First-principles data

H4Mg3O5 (P-3m1, no. 164) by PBEsol+D3 → hole mass (harmonic mean over directions) 1.186 m_e
CGe3Pb4 (Amm2, no. 38) by DFT (PBE) → lowest optical phonon at the zone centre (negative if imaginary) 22.12 cm⁻¹
Ni2PAsS2 (P21), -2% biaxial strain in the (001) plane by DFT (PBE) → volume 14.5 Å³ per atom
Rb2PtH6 (Fm-3m), on the lattice of Cs2PtH6 by vdW-DF → shear modulus (Hill average) 5.63 GPa, Young's modulus (Hill average) 13.40 GPa, elastic constant C11 16.39 GPa, elastic constant C12 2.64 GPa, elastic constant C44 4.92 GPa